First-principles data

Within PBEsol+SOC, YAuIn$_{5}$ [P4/mmm] is found to have a DOS within ~0.2 eV of E$_{F}$ of 0.436 states/eV per atom.
Within Stillinger-Weber (force field), Cd$_{2}$Hg$_{3}$S$_{3}$Se$_{2}$ [Imm2] is found to have a Hill-averaged shear modulus G$_{H}$ of 27.30 GPa, a Hill-averaged Young's modulus of 71.12 GPa, a Hill-averaged Poisson ratio of 0.303, a polycrystalline longitudinal sound velocity of 3.749 km s⁻¹, a v$_{t}$ (polycrystal) of 1.994 km s⁻¹ and a Debye temperature Θ$_{D}$ from the average sound velocity of 223.5 K.
Mg$_{2}$HgSSe$_{2}$ [P3m1] was studied in r²SCAN+SOC, where its orientationally averaged effective hole mass (harmonic average) equals 0.289 mₑ.
Within BEEF-vdW, B19 TiPt [Pmma] (+3.38% shear strain between [100] and [010]) is found to have a lowest zone-center optical phonon frequency (negative if imaginary) of 64.67 1/cm.
Mg$_{2}$Zn$_{3}$CdS$_{2}$Se$_{4}$ [P1] was studied in GGA-PBEsol, where its bulk modulus B$_{0}$ equals 60 GPa.
Cu$_{2}$Ga$_{2}$STe$_{3}$ [C2] ([100]–[010] shear strain: +1.8%) was studied in r²SCAN, where its lowest zone-center optical phonon frequency (negative if imaginary) equals 63.30 1/cm.
Within GGA-PBEsol, MnPd$_{2}$PtO$_{6}$ [Cmmm] (+1.5% isotropic strain within the (001) plane) (remark: without LO-TO splitting) is found to have a highest-frequency Γ mode without LO–TO splitting of 716 1/cm.
Within PET-OMat-S (machine-learned potential), ScAg$_{2}$Si$_{2}$ [I4/mmm] is found to have a Hill-averaged shear modulus G$_{H}$ of 37.09 GPa, a Hill-averaged Young's modulus of 99.02 GPa, a stiffness matrix element C11 of 135.4 GPa, a stiffness matrix element C12 of 77.39 GPa, a stiffness matrix element C13 of 78.20 GPa and a stiffness matrix element C33 of 166.1 GPa.